Simulation summary

Hg2Th (space group No. 194) by PBEsol => lowest ω_opt(Γ) (< 0 if imaginary) 57.86 cm^-1
Ag2AlAsZn2 (space group No. 99) by PET-OMAD-S (machine-learned potential) => lowest ω_opt(Γ) (< 0 if imaginary) 25.65 cm^-1
Ga4O4SeTe (space group No. 65) by SevenNet-l3i5 (machine-learned potential) => lowest ω_opt(Γ) (< 0 if imaginary) -152.2 cm^-1
CuGaSeTe (space group No. 123) by MACE-MPA-0 (machine-learned potential) => lowest ω_opt(Γ) (< 0 if imaginary) -89.29 cm^-1